compound; symmetry; case; theory; remark; result
AgPt2Zn; I-4m2; -; PBEsol; -; "average DOS within approximately ±0.2 eV of the Fermi level 0.558 states/eV per atom; Fermi velocity averaged over the Fermi surface 4.559 10⁵ m/s; Hill shear modulus 45.38 GPa; polycrystalline Young's modulus (Hill) 126.3 GPa; elastic constant C11 222.9 GPa; elastic constant C12 173.9 GPa"
MnGa; Cmcm; -; r2SCAN; -; "average DOS within approximately ±0.2 eV of the Fermi level 0.538 states/eV per atom; Fermi velocity averaged over the Fermi surface 5.119 10⁵ m/s; spin polarization near the Fermi level -46.02 %; maximum spin magnetic moment on a single atom 3.567 μB"
PtPd2NiGe2; P-4m2; -; MS2; -; average DOS within approximately ±0.2 eV of the Fermi level 0.201 states/eV per atom
W3TiCN3; P4mm; -; r2SCAN+SOC; -; average DOS within approximately ±0.2 eV of the Fermi level 0.428 states/eV per atom
HfTiPd2W2; Imm2; +1.5% [010] uniaxial strain; SCAN; -; average DOS within approximately ±0.2 eV of the Fermi level 1.021 states/eV per atom
Ga2AlNAs2; P3m1; -; r2SCAN+SOC; -; average DOS within approximately ±0.2 eV of the Fermi level 0.073 states/eV per atom
RbMoTeO6; P312; -; r2SCAN; -; average DOS within approximately ±0.2 eV of the Fermi level 0.206 states/eV per atom
DyRuSi3; I4mm; -; PBEsol; doubtful: the cells may be in different spin or electronic states, so their differences needn't come from the stated change; "average DOS within approximately ±0.2 eV of the Fermi level 1.688 states/eV per atom; spin polarization near the Fermi level -77.42 %"
Ta2NbAsP2; Amm2; -1% uniaxial strain along [001]; LAK; -; average DOS within approximately ±0.2 eV of the Fermi level 0.150 states/eV per atom
YPd2Cd; P63/mmc; pressurized to 9 GPa; SCAN; -; average DOS within approximately ±0.2 eV of the Fermi level 0.427 states/eV per atom
Cu2ZnSnSe3Te; Cm; +2.4% biaxial strain in (001), no Poisson relaxation; r2SCAN; -; "average DOS within approximately ±0.2 eV of the Fermi level 0.062 states/eV per atom; strain-induced change in total energy 10.89 meV per atom; average in-plane stress (σxx + σyy)/2 (tensile > 0) 2.805 GPa"
PdZn2; P-3m1; -; LDA; -; "average DOS within approximately ±0.2 eV of the Fermi level 0.336 states/eV per atom; Fermi velocity averaged over the Fermi surface 8.678 10⁵ m/s"